formula & symmetry & functional & result \\
\hline
(131)-oriented HfReN$_{3}$ surface & Cmcm, No. 63 & r²SCAN & γ$_{surf}$ 1.47 J/m² \\
KGaGe$_{4}$Se$_{10}$ & I$\bar{4}$, No. 82 & HSE06 & computed smallest direct gap 2.88 eV; computed band gap including spin-orbit coupling 2.65 eV \\